## orthorhombic Pd3Te2 in Cmcm, orthorhombic
r2SCAN results
absorption of a small sphere in water (400 to 700 nm): 26 μm²/μm³
absorption of a small sphere in water (700 to 1350 nm): 4.3 μm²/μm³

## rock-salt EuSe in Fm-3m
r2SCAN+rVV10 results
absorption of a small sphere in water (400 to 700 nm): 6.3 μm²/μm³
absorption of a small sphere in water (700 to 1350 nm): 9.6 μm²/μm³